Simulation summary

| Crystal | Symmetry | System | Method | Remark | IP (HSE06, most stable facet) [eV] | Electron affinity χ calculated with HSE06 [eV] |
|---|---|---|---|---|---|---|
| Mg2CdS3 | C2/m, #12 | (10-1) slab | HSE06, as a correction to r²SCAN+rVV10 | - | 5.67 | 3.00 |
| AgZnInTe3 | C2221, #20 | (310) slab | HSE06, as a correction to r²SCAN+rVV10 | - | 5.48 | 4.08 |
| CuAlTeSe | I212121, #24 | (101) slab | HSE06, as a correction to r²SCAN | from the mean of two faces 0.4 eV apart | 5.76 | 3.88 |
| Cu2HgGeTeS3 | Cm, #8 | (110) slab | HSE06, as a correction to r²SCAN+rVV10 | from the mean of two faces 0.7 eV apart; about 0.4 eV more on a face of like energy; a learned potential puts a cut that couldn't be used 0.08 J/m² lower | 5.24 | 4.36 |
| Cu2ZnSiSeS3 | Cm | (001) surface | HSE06, as a correction to r²SCAN+rVV10 | - | 5.27 | 2.95 |
| BaSrZnP2 | Cmc21, #36 | (130) slab | HSE06, as a correction to r²SCAN+rVV10 | - | 2.90 | 1.61 |
| Ca4As2S | I-42d, #122 | (100) slab | HSE06, as a correction to r²SCAN+rVV10 | - | 3.77 | 1.38 |
| CuGaSnS4 | I-4, #82 | (100) slab | HSE06, as a correction to r²SCAN+rVV10 | a learned potential puts a cut that couldn't be used 0.06 J/m² lower | 6.68 | 4.37 |
| Tl2TeO2F4 | C2/m, #12 | (001) slab | HSE06, as a correction to r²SCAN+rVV10 | the crystal distorts in a learned potential | 7.92 | 3.22 |
| Li2ZnSiS4 | Pc, #7 | (010) slab | HSE06, as a correction to r²SCAN+rVV10 | - | 7.02 | 2.34 |
| Ba4Nb2O9 | P321 | (01-11) surface | HSE06, as a correction to r²SCAN | from the mean of two faces 0.5 eV apart | 5.92 | 0.64 |
| rock-salt ScN | Fm-3m, #225 | (100) slab | HSE06, as a correction to r²SCAN | - | 4.10 | 3.19 |
| Ag2BeSiS4 | I-4 | (112) surface | HSE06, as a correction to r²SCAN+rVV10 | from the mean of two faces 0.5 eV apart; a learned potential puts a cut that couldn't be used 0.10 J/m² lower | 6.82 | 3.39 |
| LiGe2N3 | Cmc21, #36 | (110) slab | HSE06, as a correction to r²SCAN+rVV10 | - | 6.48 | 1.88 |
| Ca4Bi2O | I4/mmm, #139 | (001) slab | HSE06, as a correction to r²SCAN+rVV10 | - | 3.99 | 2.56 |
| CdAs2 | I4122, #98 | (110) slab | HSE06, as a correction to r²SCAN+rVV10 | about 0.7 eV more on a face of like energy | 4.51 | 3.58 |
| YGa3N4 | Cm, #8 | (010) slab | HSE06, as a correction to r²SCAN+rVV10 | - | 4.63 | 2.08 |
| SrGa2As2O7 | R32, #155 | (0001) slab | HSE06, as a correction to r²SCAN+rVV10 | about 2.0 eV more on a face of like energy | 5.06 | -0.33 |
| BaTeO3 | P21/m, #11 | (001) slab | HSE06, as a correction to r²SCAN+rVV10 | - | 5.66 | 1.88 |
| HgCd4S5 | I-4 | (312) surface | HSE06, as a correction to r²SCAN+rVV10 | - | 6.44 | 4.62 |
| MgZnS2 | P-4m2, #115 | (100) slab | HSE06, as a correction to r²SCAN+rVV10 | from the mean of two faces 0.7 eV apart | 6.98 | 3.13 |
| Li2BaSnSe4 | Ama2, #40 | (100) slab | HSE06, as a correction to r²SCAN+rVV10 | - | 4.94 | 2.13 |
| CuMg2GaSe4 | I-42m, #121 | (110) slab | HSE06, as a correction to r²SCAN+rVV10 | - | 6.16 | 3.75 |
| Hg3TiO2F6 | R-3m, #166 | (0001) slab | HSE06, as a correction to r²SCAN+rVV10 | - | 8.04 | 5.44 |
| Na2HfS3 | C2/m | (10-1) surface | HSE06, as a correction to r²SCAN+rVV10 | - | 5.89 | 2.93 |
| Be2GeSiP4 | I-4, #82 | (110) slab | HSE06, as a correction to r²SCAN+rVV10 | - | 5.91 | 4.35 |
| BaBi2O4 | C2/m, #12 | (100) slab | HSE06, as a correction to r²SCAN+rVV10 | - | 5.27 | 1.56 |
| CdZnSn2As4 | I-4, #82 | (102) slab | HSE06, as a correction to r²SCAN+rVV10 | - | 5.16 | 4.50 |
| Cd5SeS4 | Cmc21, #36 | (010) slab | HSE06, as a correction to r²SCAN+rVV10 | - | 6.51 | 4.47 |
| Cu2ZnSiTe2S2 | P1, #1 | (-111) slab | HSE06, as a correction to r²SCAN+rVV10 | from the mean of two faces 1.0 eV apart; a learned potential puts a cut that couldn't be used 0.13 J/m² lower | 6.19 | 3.93 |
| Cu2MgSiSeS3 | Cm | (001) surface | HSE06, as a correction to r²SCAN+rVV10 | - | 5.55 | 2.82 |
| CsYHgS3 | Cmcm | (010) surface | HSE06, as a correction to r²SCAN+rVV10 | - | 3.82 | 0.70 |